RuAgP in P4/nmm | DFT (r2SCAN) | formation energy per atom: -0.36 eV atom⁻¹
tetragonal SnGaAg2Se4 in I-4, No. 82 | r2SCAN+rVV10 | formation energy per atom: -0.33 eV atom⁻¹
orthorhombic Tl4AtCl3 in Cmmm, No. 65 | r2SCAN+rVV10 | formation energy per atom: -1.00 eV atom⁻¹
tetragonal ZnAgHf4 in P4/mmm, No. 123 | DFT (r2SCAN) | formation energy per atom: -0.15 eV atom⁻¹
monoclinic PaTbSr2S6 in P2_1/c, No. 14 | r2SCAN+rVV10 | formation energy per atom: -2.26 eV atom⁻¹
triclinic AuPt3Pd8 in P-1, No. 2 | DFT (r2SCAN) | formation energy per atom: -0.03 eV atom⁻¹
Y3Zn2Si4 in C2/m | DFT (r2SCAN) | formation energy per atom: -0.73 eV atom⁻¹
hexagonal ScHCl2 in P6_3/mmc, No. 194 | r2SCAN+rVV10 | formation energy per atom: -1.90 eV atom⁻¹
trigonal Nb3SeI4Br3 in P3m1, No. 156 | r2SCAN+rVV10 | formation energy per atom: -0.93 eV atom⁻¹
trigonal Sc2Cs2Sb2O7 in P-3m1, No. 164 | DFT (r2SCAN) | formation energy per atom: -2.43 eV atom⁻¹
monoclinic Nb3I7Br in Cm, No. 8 | r2SCAN+rVV10 | formation energy per atom: -0.70 eV atom⁻¹
monoclinic Ti2AlCs3O7 in C2/c, No. 15 | DFT (r2SCAN) | formation energy per atom: -2.87 eV atom⁻¹
tetragonal AuPd5Mg4 in P4/mmm, No. 123 | DFT (r2SCAN) | formation energy per atom: -0.62 eV atom⁻¹
cubic Rh4Co3CaO12 in Im-3, No. 204 | r2SCAN+U | formation energy per atom: -1.33 eV atom⁻¹
tetragonal InZnRh4Sc2 in P4/mmm, No. 123 | DFT (r2SCAN) | formation energy per atom: -0.87 eV atom⁻¹
monoclinic C6H14N8O10S in C2/c, No. 15 | r2SCAN+rVV10 | formation energy per atom: -0.68 eV atom⁻¹
trigonal Au6KCs3S5 in P31m, No. 157 | r2SCAN+rVV10 | formation energy per atom: -0.72 eV atom⁻¹
Cu2NiSiS4 in Fmm2 | DFT (r2SCAN) | formation energy per atom: -0.54 eV atom⁻¹
monoclinic AcCe2Cs3Te6 in C2/m, No. 12 | r2SCAN+rVV10 | formation energy per atom: -1.71 eV atom⁻¹
monoclinic Li11GeAs5 in Cm, No. 8 | DFT (r2SCAN) | formation energy per atom: -0.71 eV atom⁻¹
CsCaIBr2 in I4/mcm | r2SCAN+rVV10 | formation energy per atom: -2.12 eV atom⁻¹
monoclinic Be2AgCsCl6 in C2/c, No. 15 | r2SCAN+rVV10 | formation energy per atom: -1.59 eV atom⁻¹
Li6PoO6 in R-3m | DFT (r2SCAN) | formation energy per atom: -1.78 eV atom⁻¹
rhombohedral Na4H3Cl in R-3m, No. 166 | DFT (r2SCAN) | formation energy per atom: -0.71 eV atom⁻¹
Gd2MgGeO6 in R-3 | DFT (r2SCAN) | formation energy per atom: -3.05 eV atom⁻¹
V6Cr3Mn in P21/m | DFT (r2SCAN) | formation energy per atom: -0.02 eV atom⁻¹
orthorhombic CoMn3 in Cmcm, No. 63 | DFT (r2SCAN) | formation energy per atom: -0.11 eV atom⁻¹
monoclinic Zn2AgBa8 in C2/m, No. 12 | DFT (r2SCAN) | formation energy per atom: -0.08 eV atom⁻¹
monoclinic MnNi3Na4O8 in C2/m, No. 12 | r2SCAN+U | formation energy per atom: -1.57 eV atom⁻¹
monoclinic Zr2PuMg3N6 in C2/m, No. 12 | DFT (r2SCAN) | formation energy per atom: -1.46 eV atom⁻¹
monoclinic CdCaRbCl5 in C2/c, No. 15 | r2SCAN+rVV10 | formation energy per atom: -2.14 eV atom⁻¹
rhombohedral In2Au6Si in R-3m, No. 166 | DFT (r2SCAN) | formation energy per atom: -0.09 eV atom⁻¹